Si2Cl6 adsorbed on Si-terminated CoSi2(111) precovered with 5.4 CH2CHCH2 per nm², 1.12 nm² cell; rev-vdW-DF2 (remark: the surface itself rearranges); longest Cl-Si bond length within the adsorbate 2.06 Å; Si-Si bond length within the adsorbate 2.35 Å
SiCl4 adsorbed on Si-terminated tetragonal MoSi2(112) precovered with 8.1 Cl per nm², 1.24 nm² cell; rev-vdW-DF2 (remark: the surface itself rearranges; the layer has a lower arrangement that the search missed; may include a further rebuilding of the surface); longest Cl-Si bond length within the adsorbate 2.04 Å